Computed values

HSE06 gives a (100) thin film of ZnPt₅Mn₂ (t_film ≈ 8 Å, surface ∥ parent {110}_cubic, outermost Mn → Fe) a total magnetic moment per atom of 1.19 μB per atom.

PBEsol predicts that MoZr₂B₆ in P6/mmm has a density of electronic states g(E) within roughly 0.4 eV on either side of the Fermi level of 0.368 states/eV per atom.

OFR2 predicts that a neutral Ti vacancy in TiNb2N3 in P-6m2 (48-atom cell) has a density of electronic states g(E) within roughly 0.4 eV on either side of the Fermi level of 0.329 states/eV per atom.

PBEsol+DMFT gives AgCo₄Nb₂Ti in C2/m a largest lasting magnetic moment of any d shell in the paramagnetic regime of 0.542 μ_B, a largest equal-time local magnetic moment of any d shell of 1.749 μ_B and an effective mass enhancement of 1.641.

r²SCAN+SOC predicts that the (11-20) surface of HgGeS in P3m1 (10.7 Å film) has a conduction band minimum below the vacuum level of 4.25 eV.

r²SCAN+rVV10 predicts that a two-dimensional crystal of ZrS₂Br₂ has a VBM depth below vacuum of 6.44 eV.

rev-vdW-DF2 gives HfZr3Se8 in P1 a direction-averaged hole mass mh (harmonic mean) of 0.287 m_e.

PET-OMat-S (machine-learned potential) predicts that Fe at the Ir position (Fe_Ir) in PtIrMo₆ in Pm3̄ (1 in every 4 substituted) has a ΔE_sub of 0.90 eV.

OFR2 gives Sn₃Al₃Zn₆Zr₄ in Fmmm (remark: doubtful: it includes the strain energy of another functional's geometry) a mixing energy relative to Zr₂Zn₃Al₃ and Zr₂Zn₃Sn₃ in the Pmmm structure of -30.78 meV/atom.

r²SCAN+D3(BJ) predicts that a (100) slab of ordered Cs₀.₇₅Na₀.₂₅Te in Immm (thickness t = 8.6 Å) has a workfunction of 3.01 eV.

PBEsol gives P at the N position (P_N) (site 1 of 5) in Nb₄Ti₂CN₅ in P1 (1 in every 15 substituted) a density of electronic states g(E) within roughly 0.4 eV on either side of the Fermi level of 0.425 states/eV per atom.

r2SCAN predicts that a (112̄0) slab of CrFrSe₂ in R3̄m (thickness t = 7.7 Å) has a surface energy γ of 0.32 J/m2.

PBEsol predicts that a (112̄0) slab of Co₅Ir₂ in R3̄m (thickness t = 6.5 Å) has a surface energy γ of 2.84 J/m2.

r²SCAN+D3(BJ) gives Pb at the Ga position (Pb_Ga) (site 2 of 4) in δ-gallium(II) selenide in P6₃mc (1 in every 24 substituted) (remark: doubtful) a total spin moment ms of the cell of 0.250 μ_B and a highest spin moment of any atom of 0.036 μ_B.

LDA predicts that Bi at the Sn position (Bi_Sn) in Sn₂Pb₅Se₇ in P1̄ (1 in every 4 substituted) (remark: doubtful: it includes the strain energy of another functional's geometry) has a ΔE_sub of 0.56 eV.

r2SCAN gives ScYSi₃Ge₃ in C2/m a density of electronic states g(E) within roughly 0.4 eV on either side of the Fermi level of 0.334 states/eV per atom and a mixing energy relative to Y₂Si₃Ge₃ and Sc₂Si₃Ge₃ in the C2/m structure of 17.47 meV/atom.

PBEsol predicts that the neutral Zn vacancy (V_Zn) (next to 4 Ag, 3 Al and 5 Zn) in Al₂Zn₃Ag₂ in C2/m (28 atoms/cell) has a density of electronic states g(E) within roughly 0.4 eV on either side of the Fermi level of 0.306 states/eV per atom.

PBEsol gives FeWBaP₂ in I4̄m2 a total magnetic moment per atom of 0.43 μB per atom.

HSE06 gives a (100) slab of RhRuBaP₂ in I4̄m2 (thickness t = 4.0 Å) (remark: doubtful) a density of electronic states g(E) within roughly 0.2 eV on either side of the Fermi level of 0.465 states/eV per atom.

r2SCAN gives Au₅Ni in C2/m a formation energy of 0.06 eV/atom.

HSE06 gives SnZn₂SiP₄ in C2 an effective mass of electrons of 0.45 m_e.

HSE06 predicts that a (001) thin film of ZrCr₂S₄ (≈11-Å-thick layer, indices in the ordered crystal's lattice basis) has a workfunction of 4.63 eV.

HSE06 predicts that a (010) slab of K₂S₂O₅ in P2₁/m (thickness t = 9.2 Å) has a surface energy γ of 0.27 J/m2.

r2SCAN gives a (100) thin film of V₂Ta₃C₅ (t_film ≈ 9 Å, surface ∥ parent {211}_cubic, outermost Ta → Nb) a workfunction of 4.03 eV.

HSE12s predicts that the (100) surface of Zr6PtPd in I4/mmm (9.3 Å film) has a density of electronic states g(E) within roughly 0.2 eV on either side of the Fermi level of 0.768 states/eV per atom.

r2SCAN predicts that a (100) slab of RhV in Cmmm (thickness t = 17.3 Å) has a workfunction of 4.59 eV.

SevenNet-0 (machine-learned potential) predicts that TiSb₃P in Pm has a bulk modulus of 63 GPa.

PBEsol predicts that Ga at the Zn position (Ga_Zn) (site 1 of 2) in Zn₃AgTi₁₂ in P4/mmm (1 in every 6 substituted) has a ΔE_sub of -1.04 eV.

r2SCAN predicts that Co substituting for Cr in Cr2InS4 in I41/amd (1 in 8) has a density of electronic states g(E) within roughly 0.4 eV on either side of the Fermi level of 0.343 states/eV per atom, a spin polarization around the Fermi energy of 49.91 %, a total spin moment ms of the cell of 24.48 μ_B and a highest spin moment of any atom of 3.168 μ_B.

MACE-MPA-0 (machine-learned potential) predicts that magnesium cyanamide (MgCN₂) in R3̄m has a formation energy of -0.70 eV/atom. Measurements on it find a formation enthalpy of -61 kcal/mol (298 K).

HSE06 predicts that the (100) surface of RuRh3 in I4/mmm (5.7 Å film) has a calculated bandgap energy of 0.00 eV.

PBEsol gives a neutral B-on-Ni antisite (B_Ni) in NiIrY₂B₂N₂ in P4̄m2 (32 atoms/cell) a density of electronic states g(E) within roughly 0.4 eV on either side of the Fermi level of 0.295 states/eV per atom.